r²SCAN+rVV10 predicts that As2 Be1 Cs2 K2 [R-3m, No. 166] has an energy above the convex hull of 23 meV/atom, a cohesive energy per atom of 2.46 eV per atom and a D_calc of 3.15 g/cm3.